Calculations on HfTaMoRu (P4mm) with r2SCAN yield a bulk resistivity × MFP, basal plane of 7.692 10⁻¹⁶ Ω m² and a ρ × λ parallel to the c axis of 11.39 10⁻¹⁶ Ω m².

With PBEsol, we obtain for Hg₄SSe₂Te (Pmm2, orthorhombic) a bulk modulus K of 50 GPa.

With PBEsol+U, we obtain for Ni₂VPO₇ (Cm, monoclinic) a highest spin magnetic moment among all atomic sites of 1.787 Bohr magnetons.

Calculations on Sr₄Cd (Pm3̄m, cubic) with PET-OMat-S (machine-learned potential) yield a polycrystalline longitudinal sound velocity of 2.724 km s⁻¹, a transverse sound velocity vt of the polycrystalline aggregate of 1.451 km s⁻¹ and a θD^el of 128.3 K.

With MACE-MPA-0 (machine-learned potential), we obtain for Ca₂SbBr (P4/mmm, tetragonal) an arithmetic mean of the Voigt and Reuss shear moduli of 22.32 GPa, a polycrystalline Young's modulus (Hill) of 55.48 GPa, a single-crystal elastic constant C11 of 55.90 GPa, a single-crystal elastic constant C12 of 29.60 GPa, a single-crystal elastic constant C13 of 13.20 GPa and a single-crystal elastic constant C33 of 103.6 GPa.

With TASK, we obtain for InGa₂P₂As (Imm2, orthorhombic) a calculated band gap Eg of 1.8 eV.

With PBEsol, we obtain for Sn2OFBr (Cmme) (+3.6% shear strain between [010] and [001]) (remark: without LO-TO splitting) a highest phonon wavenumber at q = 0 (without LO–TO splitting) of 417 1/cm.

Calculations on InGa₅N₅As (P3m1, trigonal) with PBEsol yield a bulk modulus K of 138 GPa.

Calculations on KNa₂P (Fm3̄m, cubic) with HSE06 yield a formation energy of -0.3 eV per atom.

Calculations on RbK₃Zn₂As₂H₂ (Pm, monoclinic) (uniaxially strained by -1.2% along [001]) with PBEsol yield a frequency of the lowest Γ-point optical mode (negative values denote imaginary frequencies) of 47.87 1/cm, a relative permittivity εr (electronic contribution, averaged over directions) of 6.000 and a direction-averaged n(0) of 2.450.

With PBEsol, we obtain for VInO₂ (R3̄m, rhombohedral) a formation energy of -1.8 eV per atom.

With r2SCAN, we obtain for gallium nitride (GaN) (uniaxially strained by +1.2% along [11̄00]) an energy difference ΔE with respect to the unstrained lattice of 1.440 meV/atom and a σ (uniaxial, tension positive) of 3.537 GPa.

Calculations on Zr₄S₂TeSe₅ (P1, triclinic) with LDA (remark: doubtful: it includes the strain energy of another functional's geometry) yield a formation energy of -1.4 eV per atom.

Calculations on Sr₃VO₄ (P2/c, monoclinic) with AK13 yield a highest spin magnetic moment among all atomic sites of 2.755 Bohr magnetons.

Calculations on Sr₂PdCu (R3m, rhombohedral) (-3% (112̄0) biaxial strain, out-of-plane dimension fixed) with mBEEF yield an electronic DOS in a window of about ±0.2 eV centered on the Fermi energy of 0.645 states/eV per atom and a mean Fermi velocity ⟨vF⟩ of 4.791 10⁵ m/s.

Calculations on La₂PTe (R3̄m, rhombohedral) with SG4 yield a formation energy of -1.7 eV per atom.

Calculations on W₂Co (I4/mcm, tetragonal) with PBEsol (remark: without LO-TO splitting) yield a highest phonon wavenumber at q = 0 (without LO–TO splitting) of 358 1/cm.

Calculations on MgGeAsP (I212121) with r2SCAN yield a relative permittivity εr (electronic contribution, averaged over directions) of 9.144 and a direction-averaged n(0) of 3.024.

Calculations on BaMgSiSn₂ (I4̄m2, tetragonal) with PBEsol yield an electronic DOS in a window of about ±0.2 eV centered on the Fermi energy of 0.314 states/eV per atom.

Calculations on oxygen (O) (Cmme, orthorhombic) with r2SCAN+D3(BJ) yield a cell volume per atom of 12 Å³/atom.

Calculations on BiGaO₃ (Cm, monoclinic) (under biaxial strain of +2% in the (001) plane) with MGGAC yield a calculated band gap Eg of 3.0 eV.

With LDA, we obtain for Ti₄C₅ (I4/m, tetragonal) a formation energy of 0.0 eV per atom.

Calculations on GeSeS (P2/m, monoclinic) with HSE06+D3(BJ) yield a calculated band gap Eg of 0.6 eV.

Calculations on KBa2SbO5 (Immm) with PBEsol yield a frequency of the lowest Γ-point optical mode (negative values denote imaginary frequencies) of 37.51 1/cm, a relative permittivity εr (electronic contribution, averaged over directions) of 3.876 and a direction-averaged n(0) of 1.969.

Calculations on Cd₂HgSeTe₂ (Imm2, orthorhombic) with r2SCAN0 yield a calculated smallest direct gap of 1.582 eV.

Calculations on magnesium gallium selenide (MgGa₂Se₄) (P4̄2m, tetragonal) with PBEsol yield a frequency of the lowest Γ-point optical mode (negative values denote imaginary frequencies) of 74.37 1/cm.

With r2SCAN+D3(BJ), we obtain for AgAlS2 (P3m1) (+0.5% biaxial strain in the (10-10) plane) an energy difference ΔE with respect to the unstrained lattice of 0.512 meV/atom and an average in-plane stress (tensile positive) of 0.910 GPa.

Calculations on Zr₂TaIr (P4₂/mmc, tetragonal) with HSEsol yield an electronic DOS in a window of about ±0.2 eV centered on the Fermi energy of 0.778 states/eV per atom.

Calculations on SrAuSi (I-4m2) with HSE06 yield a bulk modulus K of 58 GPa.

With SOGGA, we obtain for AlCo2Ga (Fm-3m) (remark: without LO-TO splitting) a highest phonon wavenumber at q = 0 (without LO–TO splitting) of 351 1/cm.

With PBEsol, we obtain for Cu₂ZnSnSeTe₃ (Cm, monoclinic) (under biaxial strain of +2% in the (001) plane) a frequency of the lowest Γ-point optical mode (negative values denote imaginary frequencies) of 50.45 1/cm.

Calculations on NiCuTe (P4/nmm) with r2SCAN yield an electrical resistivity at 300 K of 31 μΩ·cm.